Simulation summary

(011)-oriented La3Pt4Al4 surface (#71); RPBE; H adsorption energy (RPBE) -0.22 eV
(001)-oriented triclinic CuWO4 surface, slab: large; RPBE (remark: relaxed again to a c axis 14% longer than its try's); H adsorption energy (RPBE) -1.31 eV
(110)-oriented NaNi4Zn8 surface (#139), slab: large; RPBE (remark: relaxed again to a volume 8% larger than its try's); H adsorption energy (RPBE) -0.68 eV; E_ads of CO (RPBE) -1.937 eV; H adsorption energy minus CO adsorption energy (RPBE) 1.26 eV
(111)-oriented Au3Zn surface (#221); RPBE; H adsorption energy (RPBE) 0.27 eV; E_ads of OH (RPBE) 0.65 eV; H adsorption energy minus OH adsorption energy (RPBE) -0.38 eV